Calculated properties

wurtzite AlN with Mg on 8.33% of the cation sites and Ti on 8.33% of the cation sites, stress-free, one quasi-random Al40Mg4Ti4N48 cell, single domain | DFT-HSE06 (remark: the same calculation in r2SCAN+rVV10 missed its lab check) | piezoelectric coefficient d33: 8.2 pm/V | piezoelectric coefficient d31: -3.0 pm/V | piezoelectric coefficient d15: -2.3 pm/V | film piezoelectric modulus d33,f under substrate clamping, along c: 5.94 pm/V
Ca,O-codoped wurtzite AlN with 8.33% of the cation sites occupied by Ca and 8.33% of the anion sites by O, 0 GPa, Al44Ca4N44O4 quasirandom supercell, single configuration, one polar domain | DFT (LDA) (remark: the same calculation in r2SCAN+rVV10 missed its lab check) | piezoelectric coefficient d33: 8.6 pm/V | piezoelectric coefficient d31: -3.5 pm/V | piezoelectric coefficient d15: -3.7 pm/V | film piezoelectric modulus d33,f under substrate clamping, along c: 5.97 pm/V